TM predicts that Mg4HfAg (No. 123) has a theoretical band gap of 0.00 eV.
HSE06 gives Sc3RuAg2 (P4/mmm) (-1% uniaxial strain along [001]) a theoretical band gap of 0.00 eV.